According to r2SCAN ΔSCF on HSE06 geometries, an O atom (bonded to 2 Si at 1.62 to 1.66 Å with an angle of 136°; 5.9 Å from the defect's centre; 0.2 Å into the amorphous SiO2 from the interface) at interstitial H (charge -1; 0.3 Å into the Si from the interface) in a stack of SiO2 on Si(110) (remark: atoms' shifts narrowly missed their lab check; one small model of the interface) has an E_B − ⟨E_B⟩ for O 1s (average taken inside the amorphous SiO₂ without the defect) of -1.31 eV.

At the r2SCAN on HSE06 geometries level, Co on In's site in bixbyite In2O3 (Ia-3) (charge -1, spin 3/2, on the In site with 6 O at a mean 2.19 Å, about C2 symmetry, nucleus: Co with 6 O at 2.09 to 2.24 Å, part of the defect and with the most spin) shows a site spin magnetisation (Voronoi-cell integration) of 2.708 electrons.

At the HSE level, vanadium (V, which isn't a vacancy) on Zn's site in MgZnSe2 (P-4m2) (an ordered alloy) (remark: this method missed its lab check) shows a maximum stable charge state, q_max of 1 e and a lower end of the stable charge-state range of 0.00 e.

At the optB88-vdW//rev-vdW-DF2 level, CHOH adsorbed on Ir(211) precovered with 1.6 hfac per nm² (1.82 nm² cell, hfac: hexafluoroacetylacetonate) (remark: the same calculation in rev-vdW-DF2 missed its lab check on clean surfaces; the clean surface's cell may differ in width) shows an E_ads − E_ads(clean surface), positive if weaker of -0.09 eV.